Compound, Space group, Method, Result
Ba2YB2O6Cl, "P21/m, #11", r2SCAN, "u_rms(Cl) along a at 298 K 0.111 Å; Cl rms displacement from equilibrium along b, ⟨u_b²⟩^(1/2), at 298 K 0.147 Å; r.m.s. amplitude of thermal vibration of Cl along the c-axis at T = 298 K 0.168 Å"
SnAs2O4, "P21/c, #14", r2SCAN, "u_rms(Sn) along a at 298 K 0.129 Å; Sn rms displacement from equilibrium along b, ⟨u_b²⟩^(1/2), at 298 K 0.105 Å; r.m.s. amplitude of thermal vibration of Sn along the c-axis at T = 298 K 0.132 Å; u_rms(As) along a at 298 K 0.119 Å; As rms displacement from equilibrium along b, ⟨u_b²⟩^(1/2), at 298 K 0.120 Å; r.m.s. amplitude of thermal vibration of As along the c-axis at T = 298 K 0.124 Å"
C9H14AgN5S3, "P63/m, #176", r2SCAN+rVV10, "r.m.s. amplitude of thermal vibration of H along the c-axis at T = 298 K 0.189 Å; root mean square atomic displacement (H, ⊥ c, 298 K) 0.217 Å; r.m.s. amplitude of thermal vibration of S along the c-axis at T = 298 K 0.179 Å; root mean square atomic displacement (S, ⊥ c, 298 K) 0.159 Å"
Th(NO3)2(OH)2·2H2O, C2/c, r2SCAN+rVV10, "u_rms(Th) along a at 298 K 0.095 Å; Th rms displacement from equilibrium along b, ⟨u_b²⟩^(1/2), at 298 K 0.087 Å; r.m.s. amplitude of thermal vibration of Th along the c-axis at T = 298 K 0.091 Å; u_rms(N) along a at 298 K 0.100 Å; N rms displacement from equilibrium along b, ⟨u_b²⟩^(1/2), at 298 K 0.112 Å; r.m.s. amplitude of thermal vibration of N along the c-axis at T = 298 K 0.119 Å"
Ga2Au2Sr, "P4/nmm, #129", r2SCAN, "r.m.s. amplitude of thermal vibration of Sr along the c-axis at T = 298 K 0.110 Å; root mean square atomic displacement (Sr, ⊥ c, 298 K) 0.105 Å; r.m.s. amplitude of thermal vibration of Au along the c-axis at T = 298 K 0.122 Å; root mean square atomic displacement (Au, ⊥ c, 298 K) 0.125 Å; r.m.s. amplitude of thermal vibration of Ga along the c-axis at T = 298 K 0.118 Å; root mean square atomic displacement (Ga, ⊥ c, 298 K) 0.120 Å"
BaReH9, P63/mmc, r2SCAN, "r.m.s. amplitude of thermal vibration of Ba along the c-axis at T = 298 K 0.100 Å; root mean square atomic displacement (Ba, ⊥ c, 298 K) 0.120 Å; r.m.s. amplitude of thermal vibration of Re along the c-axis at T = 298 K 0.091 Å; root mean square atomic displacement (Re, ⊥ c, 298 K) 0.103 Å; r.m.s. amplitude of thermal vibration of H along the c-axis at T = 298 K 0.182 Å; root mean square atomic displacement (H, ⊥ c, 298 K) 0.201 Å"
Sn2Cs2O3, "Pnma, #62", r2SCAN+rVV10, "u_rms(O) along a at 298 K 0.164 Å; O rms displacement from equilibrium along b, ⟨u_b²⟩^(1/2), at 298 K 0.119 Å; r.m.s. amplitude of thermal vibration of O along the c-axis at T = 298 K 0.144 Å"
BaMgSn, Pnma, r2SCAN, "u_rms(Ba) along a at 298 K 0.110 Å; Ba rms displacement from equilibrium along b, ⟨u_b²⟩^(1/2), at 298 K 0.111 Å; r.m.s. amplitude of thermal vibration of Ba along the c-axis at T = 298 K 0.129 Å; u_rms(Mg) along a at 298 K 0.127 Å; Mg rms displacement from equilibrium along b, ⟨u_b²⟩^(1/2), at 298 K 0.118 Å; r.m.s. amplitude of thermal vibration of Mg along the c-axis at T = 298 K 0.123 Å"
Cs2CdSe2O6, "R-3m, #166", r2SCAN, "r.m.s. amplitude of thermal vibration of O along the c-axis at T = 298 K 0.142 Å; root mean square atomic displacement (O, ⊥ c, 298 K) 0.121 Å"
Cs2P2S6, "Immm, #71", r2SCAN+rVV10, "u_rms(Cs) along a at 298 K 0.157 Å; Cs rms displacement from equilibrium along b, ⟨u_b²⟩^(1/2), at 298 K 0.166 Å; r.m.s. amplitude of thermal vibration of Cs along the c-axis at T = 298 K 0.173 Å; u_rms(P) along a at 298 K 0.137 Å; P rms displacement from equilibrium along b, ⟨u_b²⟩^(1/2), at 298 K 0.167 Å; r.m.s. amplitude of thermal vibration of P along the c-axis at T = 298 K 0.139 Å"
olivine-type SnMg2S4, -, r2SCAN, "u_rms(S) along a at 298 K 0.100 Å; S rms displacement from equilibrium along b, ⟨u_b²⟩^(1/2), at 298 K 0.102 Å; r.m.s. amplitude of thermal vibration of S along the c-axis at T = 298 K 0.093 Å"
Ir2SrP2, "P3221, #154", r2SCAN, "r.m.s. amplitude of thermal vibration of Sr along the c-axis at T = 298 K 0.079 Å; root mean square atomic displacement (Sr, ⊥ c, 298 K) 0.085 Å; r.m.s. amplitude of thermal vibration of Ir along the c-axis at T = 298 K 0.059 Å; root mean square atomic displacement (Ir, ⊥ c, 298 K) 0.066 Å; r.m.s. amplitude of thermal vibration of P along the c-axis at T = 298 K 0.066 Å; root mean square atomic displacement (P, ⊥ c, 298 K) 0.069 Å"